Calculated properties

SnInYBr6 (No. 149), (11-20) slab, slab thickness = 11.1 Å
functional: GGA-PBEsol
E_vac − E_CBM: 3.32 eV